Simulation summary

| Crystal | System | Theory | Remark | Vacuum-level offset of the doped film minus that of the undoped film (dopant-side face relative to the opposite face) [eV] |
|---|---|---|---|---|
| freestanding ZrO2 membrane with (-111) faces and 6 cation layers, derived from the monoclinic P21/c polymorph | with 2 H2O taken up on each face, doped with 2 N for O and 1 O vacancy per 44 Å² cell, dopants in the outermost cation layer | r²SCAN on r²SCAN+rVV10 geometries | not checked against measurements; sensitive to the arrangement of H | -0.84 |